{"formula": "6H-SiC", "sg": "P63mc", "xc": "non-SCC DFTB (tight binding)", "structural energy difference relative to the R3m form [meV per atom]": -0.32}